Computed values

compound  space group  functional  result
LuGaO  #129  r2SCAN meta-GGA  formation energy from the elements -2.25 eV per atom
Ag5S3  #63  r2SCAN+rVV10  mass density 6.68 g/cm^3; formation energy with respect to competing phases 22 meV per atom; cohesive energy 3.22 eV per atom; DOS at the Fermi level 0.12 per eV per atom
BeAlBO4  #62  r2SCAN meta-GGA  volume per atom 7.3 Å3/atom
Ga2GeSi2Te3  R3m  optB86b-vdW  volume per atom 27.5 Å3/atom
Ta4Nb2C5  #12  r2SCAN meta-GGA  formation energy from the elements -0.71 eV per atom
YCu5S4  #15  r2SCAN+rVV10  mass density 5.35 g/cm^3; formation energy with respect to competing phases 30 meV per atom; cohesive energy 4.49 eV per atom
Y2RuO6  #13  r2SCAN+rVV10  calculated minimum vertical gap between the valence and conduction bands 0.77 eV
ZrSn2O6  P21/c  r2SCAN+rVV10  formation energy from the elements -2.54 eV per atom